DFT results

DFT-r2SCAN predicts that osmium germanide (OsGe2) (C2/m) has a calculated electronic band gap of 0.0 eV.
r²SCAN+rVV10 predicts that the (01-12) surface of Li2CdTe2 (P3m1) has a γ_surf of 0.3 J/m2.
DFT-r2SCAN gives Nb3IrAl2 (P6/mmm) a mass density of 8.83 g/cc, an energy above the lowest-energy combination of other phases of 155 meV/atom, an E_coh of 6.04 eV/atom and a DOS at the Fermi level of 0.40 per eV per atom.
DFT-r2SCAN predicts that lithium tantalum vanadium oxide (Li3Ta2VO6) (Cmcm) has an E_form of -2.6 eV/atom.
DFT-r2SCAN gives the (1 0 1) face of ZrSiSb (Pnma) a γ_surf of 1.0 J/m2.
DFT-r2SCAN gives interstitial O in Hf9AlSi4 (Fmmm) an Eb of one added O atom of 4.27 eV, a V(host + one O atom) − V(host) of 7.7 Å3 and a total magnetic moment of the cell with one extra O atom relative to the pristine cell of 0.00 Bohr magnetons.
DFT-r2SCAN gives Na4Pt7Ga6 (Im-3m) a total magnetic moment per atom of 0.0 Bohr magnetons per atom.
DFT-r2SCAN gives the (0001) face of ordered CuSe0.5S0.5 (P-3m1) a vacuum work function of 6.0 eV.
DFT-r2SCAN predicts that Lu7RhGe4O20 (P1) has a mass density of 7.69 g/cc, an energy above the lowest-energy combination of other phases of 57 meV/atom and an E_coh of 6.25 eV/atom.
DFT-r2SCAN predicts that Ge3Se5 (P-3m1) has a volume per atom of 23 Å^3/atom.
r²SCAN+rVV10 predicts that (C6H8ON5)(NO3) (P-1) has a total magnetic moment per atom of 0.0 Bohr magnetons per atom.
HSE06, as a correction to r²SCAN+rVV10 gives the (1 1 1) face of InBrCl2 (Fddd) (atoms: as cut) an IP_HSE06 of 8.56 eV and an electron affinity χ calculated with HSE06 of 4.40 eV.